DFT results

r2SCAN shifted to the HSE06 gap run on octalithium plumbate (R-3, No. 148) finished: refractive index perpendicular to the c axis at 589 nm = 1.85, index of refraction for c-polarized light (589 nm) = 1.89